[r2SCAN] monoclinic Sn9Mg2O13 (C2/m): smallest eigenvalue of the plasma frequency tensor = 0.09 eV, intermediate-to-maximum principal plasma frequency ratio = 0.05, solar absorptivity of a planar surface = 66 %, daylight transmittance at a film thickness of 200 nm = 13 %, plasmonic FOM (−Re ε/Im ε) at 555 nm = 0.00, optical reflectivity at a wavelength of 555 nm = 37 %
[r2SCAN+rVV10] tetragonal La2PbO2 (I4/mmm): smallest eigenvalue of the plasma frequency tensor = 0.60 eV, intermediate-to-maximum principal plasma frequency ratio = 1, solar absorptivity of a planar surface = 50 %, daylight transmittance at a film thickness of 10 nm = 85 %, plasmonic FOM (−Re ε/Im ε) at 633 nm = 0.00, optical reflectivity at a wavelength of 633 nm = 37 %
[PBEsol] cubic Hf3MgN4 (Pm-3m), wavelength: 633, thickness: 10: smallest eigenvalue of the plasma frequency tensor = 6.64 eV, intermediate-to-maximum principal plasma frequency ratio = 1, energy width ΔE of the transparent range above the lowest plasmon resonance = 0.00 eV, optical reflectivity at a wavelength of 633 nm = 48 %, plasmonic FOM (−Re ε/Im ε) at 633 nm = 0.63, lightness L* = 73
[r2SCAN] trigonal Ta9Ti7Ba6O42 (P3), wavelength: 633, thickness: 10: smallest eigenvalue of the plasma frequency tensor = 0.88 eV, intermediate-to-maximum principal plasma frequency ratio = 0.69, energy width ΔE of the transparent range above the lowest plasmon resonance = 3.27 eV, optical reflectivity at a wavelength of 633 nm = 15 %, plasmonic FOM (−Re ε/Im ε) at 633 nm = 0.00, lightness L* = 46
[PBEsol] RbOs2O6 (Fd-3m), wavelength: 633, thickness: 10: smallest eigenvalue of the plasma frequency tensor = 2.48 eV, intermediate-to-maximum principal plasma frequency ratio = 1, energy width ΔE of the transparent range above the lowest plasmon resonance = 0.10 eV, optical reflectivity at a wavelength of 633 nm = 89 %, plasmonic FOM (−Re ε/Im ε) at 633 nm = 7.03, lightness L* = 62
[PBEsol] monoclinic La4GeSbTe2 (P2/m), wavelength: 633, thickness: 10: smallest eigenvalue of the plasma frequency tensor = 3.01 eV, intermediate-to-maximum principal plasma frequency ratio = 0.99, energy width ΔE of the transparent range above the lowest plasmon resonance = 0.00 eV, optical reflectivity at a wavelength of 633 nm = 35 %, plasmonic FOM (−Re ε/Im ε) at 633 nm = 0.00, lightness L* = 67
[PBEsol] hexagonal Ta3KS6 (P-62m), wavelength: 555, thickness: 200: smallest eigenvalue of the plasma frequency tensor = 0.13 eV, intermediate-to-maximum principal plasma frequency ratio = 1, energy width ΔE of the transparent range above the lowest plasmon resonance = 1.17 eV, optical reflectivity at a wavelength of 555 nm = 24 %, plasmonic FOM (−Re ε/Im ε) at 555 nm = 0.00, lightness L* = 56.3
[PBEsol] Ag7Sn (P-6m2), wavelength: 633, thickness: 10: smallest eigenvalue of the plasma frequency tensor = 5.61 eV, intermediate-to-maximum principal plasma frequency ratio = 0.79, optical reflectivity at a wavelength of 633 nm = 78 %, plasmonic FOM (−Re ε/Im ε) at 633 nm = 1.40, lightness L* = 91, CIELAB red–green component = -2
[r2SCAN] monoclinic AlCo3Si5 (C2/c): smallest eigenvalue of the plasma frequency tensor = 4.83 eV, intermediate-to-maximum principal plasma frequency ratio = 0.88
[r2SCAN] Y4SnTe3 (Cmmm), wavelength: 300, thickness: 10: smallest eigenvalue of the plasma frequency tensor = 4.37 eV, intermediate-to-maximum principal plasma frequency ratio = 0.97, optical reflectivity at a wavelength of 300 nm = 32 %, plasmonic FOM (−Re ε/Im ε) at 300 nm = 0.00, lightness L* = 64, CIELAB red–green component = -2
[r2SCAN+rVV10] hexagonal Ni2SrSi (P6_3/mmc): smallest eigenvalue of the plasma frequency tensor = 1.60 eV, intermediate-to-maximum principal plasma frequency ratio = 1, solar absorptivity of a planar surface = 42 %, daylight transmittance at a film thickness of 10 nm = 36.8 %
[r2SCAN] ScHf2N3 (Immm): smallest eigenvalue of the plasma frequency tensor = 6.79 eV, intermediate-to-maximum principal plasma frequency ratio = 0.98, solar absorptivity of a planar surface = 16 %, daylight transmittance at a film thickness of 10 nm = 80 %, plasmonic FOM (−Re ε/Im ε) at 633 nm = 8.41, optical reflectivity at a wavelength of 633 nm = 94 %
[r2SCAN] hexagonal Nb3MnS6 (P6_322): smallest eigenvalue of the plasma frequency tensor = 1.11 eV, intermediate-to-maximum principal plasma frequency ratio = 1, solar absorptivity of a planar surface = 66 %, daylight transmittance at a film thickness of 10 nm = 36 %, plasmonic FOM (−Re ε/Im ε) at 633 nm = 0.00, optical reflectivity at a wavelength of 633 nm = 38 %
[r2SCAN] hexagonal HfN (P6_3/mmc): smallest eigenvalue of the plasma frequency tensor = 2.10 eV, intermediate-to-maximum principal plasma frequency ratio = 0.64, solar absorptivity of a planar surface = 41 %, daylight transmittance at a film thickness of 10 nm = 23 %, plasmonic FOM (−Re ε/Im ε) at 633 nm = 0.26, optical reflectivity at a wavelength of 633 nm = 70 %
[r2SCAN] cubic Al5MgO8 (F-43m): smallest eigenvalue of the plasma frequency tensor = 2.74 eV, intermediate-to-maximum principal plasma frequency ratio = 1, solar absorptivity of a planar surface = 70 %, daylight transmittance at a film thickness of 10 nm = 95 %, plasmonic FOM (−Re ε/Im ε) at 633 nm = 0.00, optical reflectivity at a wavelength of 633 nm = 14 %
[r2SCAN+rVV10] orthorhombic Au2Ba3O (Cmcm): smallest eigenvalue of the plasma frequency tensor = 1.24 eV, intermediate-to-maximum principal plasma frequency ratio = 0.93, solar absorptivity of a planar surface = 56 %, daylight transmittance at a film thickness of 10 nm = 79 %, plasmonic FOM (−Re ε/Im ε) at 633 nm = 0.58, optical reflectivity at a wavelength of 633 nm = 36 %
[r2SCAN] cubic Al7Mg (Fm-3m), wavelength: 555, thickness: 10: smallest eigenvalue of the plasma frequency tensor = 10.07 eV, intermediate-to-maximum principal plasma frequency ratio = 1, optical reflectivity at a wavelength of 555 nm = 89 %, plasmonic FOM (−Re ε/Im ε) at 555 nm = 2.08, lightness L* = 95, CIELAB red–green component = -2
[r2SCAN] VO2(M1): smallest eigenvalue of the plasma frequency tensor = 1.65 eV, intermediate-to-maximum principal plasma frequency ratio = 0.94, solar absorptivity of a planar surface = 63 %, daylight transmittance at a film thickness of 10 nm = 84 %, plasmonic FOM (−Re ε/Im ε) at 633 nm = 0.00, optical reflectivity at a wavelength of 633 nm = 7 %
[PBEsol] tetragonal TaTi (P4/nmm), wavelength: 555, thickness: 200: smallest eigenvalue of the plasma frequency tensor = 5.25 eV, intermediate-to-maximum principal plasma frequency ratio = 1, optical reflectivity at a wavelength of 555 nm = 46 %, plasmonic FOM (−Re ε/Im ε) at 555 nm = 0.00, lightness L* = 73.9, CIELAB red–green component = 4
[r2SCAN] trigonal Sc2NaS3 (P-3m1): smallest eigenvalue of the plasma frequency tensor = 0.87 eV, intermediate-to-maximum principal plasma frequency ratio = 1, solar absorptivity of a planar surface = 67 %, daylight transmittance at a film thickness of 10 nm = 89 %, plasmonic FOM (−Re ε/Im ε) at 633 nm = 0.00, optical reflectivity at a wavelength of 633 nm = 7 %
[r2SCAN] rhombohedral Y2AsS (R-3m), wavelength: 633, thickness: 10: smallest eigenvalue of the plasma frequency tensor = 4.87 eV, intermediate-to-maximum principal plasma frequency ratio = 0.93, energy width ΔE of the transparent range above the lowest plasmon resonance = 0.26 eV, optical reflectivity at a wavelength of 633 nm = 8 %, plasmonic FOM (−Re ε/Im ε) at 633 nm = 0.00, lightness L* = 47
[PBEsol] hexagonal Pb3NiHo5 (P6_3/mcm), wavelength: 300, thickness: 10: smallest eigenvalue of the plasma frequency tensor = 1.86 eV, intermediate-to-maximum principal plasma frequency ratio = 0.60, optical reflectivity at a wavelength of 300 nm = 45 %, plasmonic FOM (−Re ε/Im ε) at 300 nm = 0.04, lightness L* = 75, CIELAB red–green component = -1
[r2SCAN] trigonal Hf2YN3 (P-3m1): smallest eigenvalue of the plasma frequency tensor = 6.81 eV, intermediate-to-maximum principal plasma frequency ratio = 1, solar absorptivity of a planar surface = 17 %, daylight transmittance at a film thickness of 10 nm = 79 %, plasmonic FOM (−Re ε/Im ε) at 633 nm = 6.93, optical reflectivity at a wavelength of 633 nm = 92 %
[r2SCAN] antiperovskite InHo3N: smallest eigenvalue of the plasma frequency tensor = 3.31 eV, intermediate-to-maximum principal plasma frequency ratio = 1, solar absorptivity of a planar surface = 52 %, daylight transmittance at a film thickness of 10 nm = 19 %, plasmonic FOM (−Re ε/Im ε) at 633 nm = 0.00, optical reflectivity at a wavelength of 633 nm = 56 %
[r2SCAN] cubic Ni2LuO4 (Fd-3m): smallest eigenvalue of the plasma frequency tensor = 1.64 eV, intermediate-to-maximum principal plasma frequency ratio = 1, solar absorptivity of a planar surface = 75 %, daylight transmittance at a film thickness of 10 nm = 79 %, plasmonic FOM (−Re ε/Im ε) at 633 nm = 0.00, optical reflectivity at a wavelength of 633 nm = 15 %
[r2SCAN] rhombohedral Pd4Lu3 (R-3), wavelength: 633, thickness: 10: smallest eigenvalue of the plasma frequency tensor = 3.29 eV, intermediate-to-maximum principal plasma frequency ratio = 1, optical reflectivity at a wavelength of 633 nm = 57 %, plasmonic FOM (−Re ε/Im ε) at 633 nm = 0.55, lightness L* = 74, CIELAB red–green component = 7
[r2SCAN] hexagonal Al3TiC3 (P6_3/mmc), wavelength: 633, thickness: 10: smallest eigenvalue of the plasma frequency tensor = 0.64 eV, intermediate-to-maximum principal plasma frequency ratio = 1, energy width ΔE of the transparent range above the lowest plasmon resonance = 0.00 eV, optical reflectivity at a wavelength of 633 nm = 32 %, plasmonic FOM (−Re ε/Im ε) at 633 nm = 0.00, lightness L* = 60
[r2SCAN] HfTi5N5 (Cm), wavelength: 496, thickness: 10: smallest eigenvalue of the plasma frequency tensor = 3.19 eV, intermediate-to-maximum principal plasma frequency ratio = 0.97, optical reflectivity at a wavelength of 496 nm = 65 %, plasmonic FOM (−Re ε/Im ε) at 496 nm = 0.83, lightness L* = 86, CIELAB red–green component = -1
[r2SCAN+rVV10] orthorhombic Y4Sb3Te (Pmmm): smallest eigenvalue of the plasma frequency tensor = 3.50 eV, intermediate-to-maximum principal plasma frequency ratio = 0.99, solar absorptivity of a planar surface = 63 %, daylight transmittance at a film thickness of 10 nm = 39 %, plasmonic FOM (−Re ε/Im ε) at 633 nm = 0.00, optical reflectivity at a wavelength of 633 nm = 34 %
[r2SCAN] cubic CoFe7 (Im-3m), wavelength: 633, thickness: 10: smallest eigenvalue of the plasma frequency tensor = 6.21 eV, intermediate-to-maximum principal plasma frequency ratio = 1, optical reflectivity at a wavelength of 633 nm = 53 %, plasmonic FOM (−Re ε/Im ε) at 633 nm = 0.04, lightness L* = 77, CIELAB red–green component = 1
[r2SCAN+rVV10] Ac5GeTe4 (I4/m): smallest eigenvalue of the plasma frequency tensor = 3.86 eV, intermediate-to-maximum principal plasma frequency ratio = 0.90, solar absorptivity of a planar surface = 61 %, daylight transmittance at a film thickness of 200 nm = 1 %, plasmonic FOM (−Re ε/Im ε) at 555 nm = 0.00, optical reflectivity at a wavelength of 555 nm = 20 %
[r2SCAN] tetragonal Al4Ga4Mn4Y (I4/mmm), wavelength: 555, thickness: 10: smallest eigenvalue of the plasma frequency tensor = 1.45 eV, intermediate-to-maximum principal plasma frequency ratio = 0.91, optical reflectivity at a wavelength of 555 nm = 55 %, plasmonic FOM (−Re ε/Im ε) at 555 nm = 0.05, lightness L* = 79, CIELAB red–green component = 1